Calculated properties

At the r²SCAN level, the H_i–Ag_Si complex in Si-I (in its lowest form at each charge) shows an algebraically smallest eigenvalue of Pij, the elastic dipole tensor, in the +1 charge state with EF at the valence-band edge (positive if the crystal expands) of -2.1 eV, a middle eigenvalue of the elastic dipole tensor, charge state +1, EF at the valence band maximum (positive for lattice expansion) of 5.0 eV and a largest eigenvalue of the defect force-dipole tensor at charge +1, with the Fermi level at the valence band edge (positive when the defect expands the lattice) of 13.8 eV.